Computed values

GeNbS4 in P-3m1 by r2SCAN → planar-surface αs 70 %, visible light transmittance of a film 200 nm thick 4 %, ratio of the second-largest to the largest principal plasma energy 1, reflectance R at λ = 555 nm 22 %, plasmonic FOM (−Re ε/Im ε) at 555 nm 0.00, difference in reflectivity between polarization directions at a wavelength of 555 nm 6 points